DFT results

With r2SCAN+rVV10, we obtain for the reaction Cl* + Hf(MeCp)2Me(OMe) → Me* + Hf(MeCp)2Cl(OMe) (Hf(MeCp)2Me(OMe) = methoxo(methyl)bis(methylcyclopentadienyl)hafnium) on α-cristobalite SiO₂(101) surface with 4.9 Cl atoms per nm² (supercell area of 1.63 nm²) an interatomic distance across the newly formed C–Si bond in the relaxed product of 1.83 angstrom.